Calculations on WMo2Cr [P4mm] with r²SCAN yield a density of states within about 0.2 eV of the Fermi energy of 0.516 states/eV per atom and a Fermi velocity averaged over the Fermi surface of 4.188 10⁵ m/s.
Calculations on the (110) surface of Zr3AlN [Cmcm] (9.6 Å film) with HSE yield a density of states within about 0.2 eV of the Fermi energy of 0.566 states/eV per atom.
With TASK, we obtain for the (100) surface of Ba2CuN2 [I4/mmm] (t_film = 4.0 Å) a density of states within about 0.2 eV of the Fermi energy of 1.110 states/eV per atom.
Calculations on the (110) surface of Fe6Co [I4/mmm] (t_film = 5.9 Å) with r²SCAN yield a density of states within about 0.2 eV of the Fermi energy of 0.847 states/eV per atom, an electron spin polarization in an energy window around EF of -67.45 % and a maximum spin magnetic moment on a single atom of 3.054 μB.
Calculations on a (110) slab of Sr4Mg3Zn2 (~8 Å thick, indexed on the ordered crystal's axes, outermost Zn replaced by Ga) with GGA-PBEsol yield a density of states within about 0.2 eV of the Fermi energy of 1.067 states/eV per atom.
Calculations on Sr4S3 [R-3m] with r²SCAN yield a density of states within about 0.2 eV of the Fermi energy of 0.230 states/eV per atom.
Calculations on the (110) surface of MgPtAs [F-43m] (t_film = 6.4 Å) with vdW-DF-cx (remark: doubtful) yield a density of states within about 0.2 eV of the Fermi energy of 0.464 states/eV per atom.
With BLYP, we obtain for the (10-10) surface of CrIr2 [P-62m] (t_film = 12.4 Å) a density of states within about 0.2 eV of the Fermi energy of 1.065 states/eV per atom, an electron spin polarization in an energy window around EF of 8.51 % and a maximum spin magnetic moment on a single atom of 2.370 μB.